## Y3CoC4 (space group Immm)
r2SCAN meta-GGA results
average QTAIM charge of Y: 1.71 e
average QTAIM charge of Co: -0.11 e
average QTAIM charge of C: -1.26 e

## Ca2CuGa (space group P21/m)
r2SCAN meta-GGA results
average QTAIM charge of Ca: 1.32 e
average QTAIM charge of Cu: -1.20 e
average QTAIM charge of Ga: -1.44 e

## WMo2Se4S2 (space group P3m1)
r2SCAN+rVV10 results
average QTAIM charge of W: 1.48 e
average QTAIM charge of Mo: 1.04 e
average QTAIM charge of Se: -0.52 e
average QTAIM charge of S: -0.75 e

## AgCdGaF6 (space group P-31c)
r2SCAN meta-GGA results
average QTAIM charge of Ag: 0.83 e
average QTAIM charge of Cd: 1.52 e
average QTAIM charge of Ga: 2.19 e
average QTAIM charge of F: -0.76 e

## C12H8CdI2N2 (space group C2/c)
r2SCAN+rVV10 results
average QTAIM charge of N: -1.33 e
average QTAIM charge of H: 0.09 e
average QTAIM charge of Cd: 1.03 e
average QTAIM charge of C: 0.17 e
average QTAIM charge of I: -0.55 e

## K3BeF5 (space group I4/mcm)
r2SCAN meta-GGA results
average QTAIM charge of K: 0.89 e
average QTAIM charge of Be: 1.78 e
average QTAIM charge of F: -0.89 e

## La2AlGe2 (space group C2/m)
r2SCAN meta-GGA results
average QTAIM charge of La: 1.36 e
average QTAIM charge of Al: 0.83 e
average QTAIM charge of Ge: -1.77 e

## CaRh3SnGe (space group P-6m2)
r2SCAN meta-GGA results
average QTAIM charge of Ca: 1.46 e
average QTAIM charge of Rh: -0.69 e
average QTAIM charge of Sn: 0.42 e
average QTAIM charge of Ge: 0.18 e

## Ti2Ta4V (space group P-1)
r2SCAN meta-GGA results
average QTAIM charge of Ti: 0.88 e
average QTAIM charge of Ta: -0.47 e
average QTAIM charge of V: 0.11 e

## LiN3·H2O (space group P63/mcm)
r2SCAN meta-GGA results
average QTAIM charge of Li: 0.91 e
average QTAIM charge of O: -1.27 e
average QTAIM charge of N: -0.29 e
average QTAIM charge of H: 0.61 e

## Fe2OF3 (space group Amm2)
r2SCAN+U results
average QTAIM charge of Fe: 1.80 e
average QTAIM charge of O: -1.22 e
average QTAIM charge of F: -0.79 e

## Rb4Au7Sn2 (space group R-3m)
r2SCAN meta-GGA results
average QTAIM charge of Rb: 0.79 e
average QTAIM charge of Au: -0.55 e
average QTAIM charge of Sn: 0.35 e

## 2H-YCuO2
r2SCAN meta-GGA results
average QTAIM charge of Y: 2.23 e
average QTAIM charge of Cu: 0.54 e
average QTAIM charge of O: -1.39 e

## Ti4NbCo5 (space group P4/mmm)
r2SCAN meta-GGA results
average QTAIM charge of Ti: 1.32 e
average QTAIM charge of Nb: 0.78 e
average QTAIM charge of Co: -1.22 e

## K4V2O3(SO4)4 (space group P-1)
r2SCAN meta-GGA results
average QTAIM charge of K: 0.92 e
average QTAIM charge of V: 2.28 e
average QTAIM charge of S: 4.03 e
average QTAIM charge of O: -1.28 e

## LaYRhPt (space group Amm2)
r2SCAN meta-GGA results
average QTAIM charge of La: 1.39 e
average QTAIM charge of Y: 1.66 e
average QTAIM charge of Rh: -1.42 e
average QTAIM charge of Pt: -1.63 e

## Zr3SnB (space group Cmcm)
r2SCAN meta-GGA results
average QTAIM charge of Zr: 1.30 e
average QTAIM charge of Sn: -1.66 e
average QTAIM charge of B: -2.23 e

## Sc3Mg2Ni3 (space group P63/mcm)
r2SCAN meta-GGA results
average QTAIM charge of Sc: 1.39 e
average QTAIM charge of Mg: 1.49 e
average QTAIM charge of Ni: -2.38 e

## Cs2UF6 (space group Immm)
r2SCAN+U results
average QTAIM charge of Cs: 0.93 e
average QTAIM charge of U: 2.88 e
average QTAIM charge of F: -0.79 e

## Mg16TiAl12 (space group I-43m)
r2SCAN meta-GGA results
average QTAIM charge of Mg: 1.38 e
average QTAIM charge of Ti: 0.81 e
average QTAIM charge of Al: -1.91 e

## CoRh2Se2 (space group Ibam)
r2SCAN meta-GGA results
average QTAIM charge of Co: 0.33 e
average QTAIM charge of Rh: 0.09 e
average QTAIM charge of Se: -0.25 e

## La6Mg23As (space group Fm-3m)
r2SCAN meta-GGA results
average QTAIM charge of La: 1.13 e
average QTAIM charge of Mg: -0.22 e
average QTAIM charge of As: -1.82 e

## B33 TiNi (space group Cmcm)
r2SCAN meta-GGA results
average QTAIM charge of Ti: 1.35 e
average QTAIM charge of Ni: -1.35 e

## SrCaS2 (space group P4/mmm)
r2SCAN+rVV10 results
average QTAIM charge of Sr: 1.50 e
average QTAIM charge of Ca: 1.54 e
average QTAIM charge of S: -1.52 e